Computed values

Task: estimate the r²SCAN result for a GdAu<sub>2</sub>Si<sub>2</sub>(101) slab in I4/mmm (a half-occupied layer of Gd termination above Au).
Answer: outward shift δz of outer Gd atoms with respect to mid-slab -0.35 Å

Q: What does r²SCAN give for the complex formed by a missing As atom and Si replacing As (VAs–SiAs) in cubic boron monoarsenide (remark: Si_As–v_As(0) can rearrange into a lower defect; Si_As–v_As(-1) can rearrange into a lower defect)?
A: The charge-state transition level (0/−1) referenced to the VBM is 0.80 eV.

Task: estimate the r2SCAN on a learned potential's paths result for Ge vacancy diffusion in Ba<sub>3</sub>Ge<sub>5</sub> in Cmcm (path: the easiest that leads in all three directions).
Answer: energy barrier for 3D migration 2.02 eV

Task: estimate the r2SCAN+rVV10 result for the (0001) surface of BiInS2 in R-3m (ending in half a plane of Bi over S).
Answer: work function Φ 3.50 eV

Task: estimate the r²SCAN result for a TmNiGa<sub>2</sub>(001) slab in Cmcm (Ga termination above TmNi).
Answer: surface formation energy 1.72 J/m²

Task: estimate the r²SCAN result for a neutral missing Se atom (VSe) in neodymium oxyselenide in P-3m1 (Se-rich limit).
Answer: formation energy before relaxation 4.86 eV and net magnetic moment change without the 4f contribution 0.0 μB

Q: What does r2SCAN+rVV10 give for MgBeSn<sub>2</sub>As<sub>4</sub> in I-4?
A: The E<sub>f</sub> is -0.30 eV atom⁻¹.

Task: estimate the DD-RSH-CAM result for Mg replacing Al (MgAl) in theta-aluminum(III) oxide (lattice site 4i, frac. coords [0.34, 0, 0.18]) (remark: further charges may be stable).
Answer: emission linewidth at 300 K for electron capture by the 0 charge state 0.88 eV

Task: estimate the r2SCAN with HSE06 band edges result for low carnegieite (NaAlSiO<sub>4</sub>) (remark: only lower bounds).
Answer: n-type pinning energy below the conduction band minimum 0.40 eV

Q: What does r2SCAN with HSE06 band edges give for a missing Ca atom (VCa) in CaCuN in P4<sub>2</sub>/mmc (in the growth regime where the defect forms most readily) (remark: further charges may be stable)?
A: The energy of formation for net charge -1 with the electron chemical potential at the VBM is 5.35 eV and the energy of formation for net charge -2 with the electron chemical potential at the VBM is 5.50 eV.

Task: estimate the r2SCAN+rVV10 result for a (10-2) slab of P2Rb3S8Sm in P21 (outermost layer Rb, subsurface 2 S, S (out of PS2), Rb, PS (out of PS2) and P, from the bulk band edges) (remark: 4f levels left out).
Answer: ionization energy 4.66 eV

Q: What does HSE give for F on O's site next to Si on La's site in hexagonal La2O3 in P-3m1?
A: The association energy for Fermi level at the host's own trapped hole's level (isolated defects minus complex) is 0.23 eV and the association energy for Fermi level in the middle of the gap (isolated defects minus complex) is 0.23 eV.

Task: estimate the r²SCAN result for an Y<sub>4</sub>Mg<sub>3</sub>Ru<sub>2</sub>(10-1) slab in P2/m (Mg termination above YMg).
Answer: work function Φ 3.52 eV

Task: estimate the r2SCAN with HSE06 band edges result for interstitial H in α-ZnP2 in P43212.
Answer: charge-state transition level (+1/−1) referenced to the VBM 1.49 eV and charge-state transition level (+1/−1) under the CBM 0.66 eV

Task: estimate the r2SCAN+rVV10 result for CoNbTe<sub>2</sub> in Cmce.
Answer: magnetization M 0.00 μB per atom

Task: estimate the HSE result for a CuTe<sub>2</sub>I(100) slab in P2<sub>1</sub>/c (I termination above Cu, from the bulk band edges).
Answer: ionization energy 6.28 eV

Task: estimate the r2SCAN+rVV10 result for NiPtF<sub>2</sub> in R-3m.
Answer: theoretical bandgap energy 0.00 eV

Task: estimate the r²SCAN result for the complex formed by a missing B atom and Mg replacing B (VB–MgB) in hexagonal boron nitride (remark: Mg_B–v_B(-1) has rearranged away from the named sites; Mg_B–v_B can rearrange into a lower defect; v_B can rearrange into a lower defect).
Answer: association energy for Mg<sub>B</sub><sup>0</sup> + v<sub>B</sub><sup>-1</sup> ⇌ (Mg<sub>B</sub>–v<sub>B</sub>)<sup>-1</sup> (isolated defects minus complex) 2.56 eV

Task: estimate the r2SCAN+U result for a β-nickel diarsenate(010) slab in C2/m (Ni termination above 2 O).
Answer: outward shift δz of outer Ni atoms with respect to mid-slab -0.29 Å

Task: estimate the r²SCAN result for a (31-1) slab of Ca2NiO6Ru in C2/m (outermost layer half a plane of O, subsurface half a plane of O and O, from the bulk band edges).
Answer: electron affinity χ 5.71 eV

Q: What does r2SCAN+U give for a BaMoO<sub>3</sub>(001) slab in C222<sub>1</sub> (BaO<sub>3</sub> termination above Mo, from the bulk band edges)?
A: The electron affinity χ is 1.89 eV.

Q: What does HSE give for Sb replacing Sn (SbSn) in K<sub>3</sub>PaSn<sub>2</sub>S<sub>6</sub> in C2/m?
A: The charge-state transition level (+1/0) referenced to the VBM is 1.17 eV and the charge-state transition level (+1/0) under the CBM is 0.89 eV.

Q: What does HSE give for the (0001) surface of LiErSe2 in R-3m (ending in half a plane of Li over Se, from the bulk band edges) (remark: 4f levels left out)?
A: The electron affinity χ is 2.42 eV.

Task: estimate the r2SCAN with HSE06 band edges result for Pb replacing Bi (PbBi) in Bi<sub>3</sub>In<sub>5</sub>S<sub>12</sub> in C2/m (4i site at (0.45, 0, 0.29), under the growth conditions most favorable for the defect).
Answer: energy of formation for net charge +1 with the electron chemical potential at the VBM 0.81 eV and energy of formation for net charge -1 with the electron chemical potential at the VBM 1.09 eV

Task: estimate the r2SCAN+rVV10 with HSE06 band edges result for the H interstitial (H<sub>i</sub>) in thorium nitride bromide in P4/nmm (in the growth regime where the defect forms most readily).
Answer: ΔH<sub>f</sub> (E<sub>F</sub> = E<sub>VBM</sub> + E<sub>g</sub>/2) 1.30 eV

Q: What does r2SCAN with HSE06 band edges give for N replacing S (NS) in KCuZrS<sub>3</sub> in Cmcm (Wyckoff position 8f (0, 0.38, 0.55), at the chemical potential limit most favorable to the defect)?
A: The ΔH<sub>f</sub> (E<sub>F</sub> = E<sub>VBM</sub> + E<sub>g</sub>/2) is 1.19 eV.

Task: estimate the r²SCAN result for the (0001) surface of BaAl2Sb2O7 in R32 (ending in half a plane of Ba over 3 O).
Answer: theoretical energy gap at the surface 3.67 eV

Task: estimate the r2SCAN+rVV10 result for CoIrTe4 in P2/m.
Answer: electronic density of states N(E<sub>F</sub>) with SO coupling 0.51 per eV per atom

Q: What does r2SCAN with HSE06 band edges give for an O self-interstitial (O<sub>i</sub>) in PbTi<sub>2</sub>O<sub>6</sub> in C2/m?
A: The zero-phonon line for hole capture in charge state +2 is 1.17 eV, the Franck–Condon shift for hole capture at charge +2 is 0.81 eV, the mean energy of the phonons coupled to hole capture by a centre of charge +2 is 48 meV, the Huang–Rhys factor S (lower bound, hole capture, q = +2) is 16.7 and the crossing-point barrier for nonradiative multiphonon hole capture by the center in charge state +2 is 0.04 eV.

Task: estimate the r2SCAN with HSE06 band edges result for Cl replacing O (ClO) in KNa<sub>2</sub>P<sub>3</sub>O<sub>9</sub> in P-1 (lattice site 2i, frac. coords [0.39, 0.11, 0.23]).
Answer: zero-phonon line for hole capture in charge state -1 4.39 eV, Franck–Condon shift for hole capture at charge -1 1.92 eV, mean energy of the phonons coupled to hole capture by a centre of charge -1 55 meV, Huang–Rhys factor S (lower bound, hole capture, q = -1) 34.7, crossing-point barrier for nonradiative multiphonon hole capture by the center in charge state -1 0.80 eV and peak emission energy E<sub>em</sub> for hole capture at charge -1 (if radiative) 2.47 eV

Q: What does HSE give for a Li self-interstitial (Li<sub>i</sub>) in LiNbO3-type lithium metatantalate (remark: further charges may be stable)?
A: The charge-state transition level (+1/0) referenced to the VBM is 4.93 eV and the charge-state transition level (+1/0) under the CBM is 0.47 eV.

Q: What does r2SCAN+rVV10 give for a configurationally random alloy of AgGaTe<sub>0.75</sub>S<sub>1.25</sub> in I-42d?
A: The V/N is 24.2 A^3/atom.